Calculated properties

[rev-vdW-DF2] bare Au(111), ordered monolayer of the phosphonic acid C8H19O3P (R-PO(OH)2 → RPO3H* + ½ H2, R = octyl), 3.92 molecules per nm², 2 per cell (remark: this kind of calculation missed its lab check; such changes were mostly too negative; without the herringbone reconstruction): work function change upon coating = -0.67 eV
[BEEF-vdW on rev-vdW-DF2 geometries] bare Ag(111) surface, ordered monolayer of the phosphonic acid C4H11O3P (R-PO(OH)2 → RPO3H* + ½ H2, R = butyl), molecular coverage 3.47 nm⁻², 1 per periodic cell (remark: this kind of calculation missed its lab check; such changes were mostly too negative): work function change upon coating = -0.42 eV
[optB88-vdW on rev-vdW-DF2 geometries] clean Cu2O(111), ordered monolayer of the phosphonic acid C12H24F3O3P (R-PO(OH)2 → RPO3H* + H*, R = 12,12,12-trifluorododecyl, H* on a surface anion), molecular coverage 3.23 nm⁻², 1 per periodic cell (remark: this kind of calculation missed its lab check; such changes were mostly too negative; a non-stoichiometric surface may be more stable; includes a rearrangement of the surface): surface-dipole contribution to the work function change on coating (vacuum-level step, no band bending) = 0.03 eV
[rev-vdW-DF2] bare rutile TiO2(110), ordered monolayer of the phosphonic acid C8H19O3P (R-PO(OH)2 → RPO3H* + H*, R = octyl, H* on a surface anion), 2.61 molecules per nm², 1 per cell (remark: this kind of calculation missed its lab check; sensitive to the slab's thickness; such changes were mostly too negative): surface-dipole contribution to the work function change on coating (vacuum-level step, no band bending) = -1.19 eV
[rev-vdW-DF2] bare TiN(100), ordered monolayer of the phosphonic acid C10H6F17O3P (R-PO(OH)2 → RPO3H* + ½ H2, R = 1H,1H,2H,2H-perfluorodecyl), 2.8 molecules per nm², 1 per cell (remark: this kind of calculation missed its lab check; such changes were mostly too negative): work function change upon coating = 0.97 eV
[rev-vdW-DF2] OH-terminated α-quartz SiO2(0001) with 9.7 geminal OH groups per nm², ordered monolayer of the aminosilane C6H17NSi (O-H* + R-SiMe2(NMe2) → O-SiMe2R* + HNMe2, R = ethyl), molecular coverage 1.95 nm⁻², 2 per periodic cell (remark: this kind of calculation missed its lab check; such changes were mostly too negative): surface-dipole contribution to the work function change on coating (vacuum-level step, no band bending) = -0.97 eV
[rev-vdW-DF2] bare Cu(100), ordered monolayer of the thiol C12H10S (R-SH → RS* + ½ H2, R = biphenyl-4-yl), 5.26 molecules per nm², 2 per cell (remark: this kind of calculation missed its lab check; without the metal adatoms that real thiolates bind; such changes were mostly too negative): work function change upon coating = -1.63 eV
[rev-vdW-DF2] bare monoclinic HfO2(001), ordered monolayer of the sulfonic acid C18H38O3S (R-SO3H → RSO3* + H*, R = octadecyl, H* on a surface anion), 2.53 molecules per nm², 2 per cell (remark: this kind of calculation missed its lab check; such changes were mostly too negative; includes a rearrangement of the surface): surface-dipole contribution to the work function change on coating (vacuum-level step, no band bending) = -1.30 eV
[rev-vdW-DF2] bare Mo(110), ordered monolayer of the thiol C8H18S (R-SH → RS* + ½ H2, R = octyl), 4.77 molecules per nm², 1 per cell (remark: this kind of calculation missed its lab check; such changes were mostly too negative): work function change upon coating = -2.07 eV
[rev-vdW-DF2] bare Co(0001) surface, ordered monolayer of the phosphonic acid C12H27O3P (R-PO(OH)2 → RPO3H* + ½ H2, R = dodecyl), molecular coverage 3.81 nm⁻², 1 per periodic cell (remark: this kind of calculation missed its lab check; such changes were mostly too negative): work function change upon coating = -1.48 eV
[BEEF-vdW on rev-vdW-DF2 geometries] (001) face of bare monoclinic WO3, ordered monolayer of the thiol C8H18S (R-SH → RS* + H*, R = octyl, H* on a surface anion), molecular coverage 1.84 nm⁻², 1 per periodic cell (remark: this kind of calculation missed its lab check; such changes were mostly too negative; protons moved, so the layer isn't quite the equation's product): surface-dipole contribution to the work function change on coating (vacuum-level step, no band bending) = -1.19 eV
[rev-vdW-DF2] bare Pt(111), ordered monolayer of the thiol C8H18S (R-SH → RS* + ½ H2, R = octyl), 3.75 molecules per nm², 1 per cell (remark: this kind of calculation missed its lab check; such changes were mostly too negative): work function change upon coating = -2.10 eV